* calcite-type aluminum orthoborate (R-3c), Zn on the B site, site fraction 1/8: PBE calculated widest gap near the Fermi level 5.247 eV, calculated gap between filled and empty levels 0.000 eV
* InAlPSb (R3m), neutral antisite Sb on the P sublattice, supercell size: 28 atoms, reference: pure elements: PBE defect formation energy 0.6 eV
* zinc-blende SnC (F-43m), (110) surface, 5.4 Å film, hydrogen-capped: HSE06@PBE calculated smallest direct gap 3.287 eV
* NiIBr, sheet: PBEsol lattice constant a 3.756 Å, mean distance to the nearest neighbour 2.583 Å, height between the outermost atoms 2.865 Å, mean distance from Ni to its 6 nearest neighbours 2.600 Å
* TaMoS4 (P-3m1), neutral S vacancy (site 2 of 4), supercell size: 36 atoms, reference: pure elements: LDA (remark: doubtful: it includes the strain energy of another functional's geometry) defect formation energy 3.4 eV
* Te2GeO6 (P21/c), (010) surface, 6.9 Å film: PBEsol electron affinity 4.1 eV
* Nb3Au2, (001) surface slab, approximately 8 Å thick: PBE density of states within about 0.2 eV of the Fermi level 1.101 states/eV per atom
* HfZrTi2O8 (Pmm2), vanadium on the Ti site (site 1 of 2), site fraction 1/4: PBE substitution energy 2.5 eV
* Ga3AlN3P (P3m1), Cd on the Ga site (site 3 of 3), site fraction 1/12: PBEsol lattice constant a 3.318 Å, lattice constant c 11.24 Å, mean distance from the doped site to its 3 nearest neighbours 2.194 Å, change in volume per atom 1.525 %
* alpha-tin monoxide (P4/nmm), Cu on the Sn site, -0.75% biaxial strain in the (001) plane, 1/16 doping: vdW-DF-C09 (remark: doubtful: it includes the strain energy of another functional's geometry) substitution energy 2.3 eV
* SrSiN2 (Cmce): PET-MAD-S 1.6 (machine-learned potential) energy of formation -1.4 eV per atom
* CoCu2 (I4/mmm), (001) surface, 22.0 Å film: PBEsol density of states within about 0.2 eV of the Fermi level 0.853 states/eV per atom, spin polarisation near the Fermi level -61.53 %, largest spin moment on one atom 1.603 μB
* ZnSnAsP (Cc): r2SCAN+D3(BJ) volume 24 Å³ per atom
* KYC4 (C2/m), Hf substituting for Y, 1 in 6: PBE calculated widest gap near the Fermi level 1.948 eV, calculated gap between filled and empty levels 0.000 eV
* SnGeSeTe(11-20) surface (R3m), t_film = 8.5 Å: optB88-vdW ionization potential 5.0 eV
* Ti5NiBPbSi (Pm): MACE-MPA-0 (machine-learned potential) energy of formation -0.4 eV per atom
* AgP2VSe6 (C2), two-dimensional (2D) nanosheet, 1L: HSE03 (remark: doubtful: the cells may differ in a second way, such as a distortion that only some of them made, so their differences needn't come from the stated change) calculated band gap 1.3 eV
* Li2Si(11-20) surface (R-3m), t_film = 4.3 Å: MACE-MPA-0 (machine-learned potential) surface energy 0.6 J/m²
* LaCI, neutral La vacancy in a sheet, 24-atom cell: PBEsol (remark: doubtful) work function 5.3 eV
* Ta5NbN6 (Cm), neutral Ta vacancy (site 4 of 4), 24-atom cell, from the pure elements: r2SCAN defect formation energy 4.4 eV
* TaWS2Se2 (P3m1): PBE+D3(BJ) lattice constant a 3.286 Å, lattice constant c 24.77 Å
* cubic strontium titanate (Pm-3m), neutral Ti vacancy, supercell size: 35 atoms, reference: pure elements: PBEsol defect formation energy 15.6 eV
* PtPdSi2 (Pmc2_1), Sn on the Si site (next to 2 Pd, 4 Pt and 2 Si), 12.5% Sn-doped, at a (010) biaxial strain of +2.4% (ordered structure's axes): PBE lattice constant a 3.642 Å, lattice constant b 6.100 Å, lattice constant c 5.759 Å, mean distance from the doped site to its 8 nearest neighbours 2.777 Å, change in volume per atom 2.632 %
* TaNbCN (R-3m): PET-OMAD-S (machine-learned potential) bulk modulus 293 GPa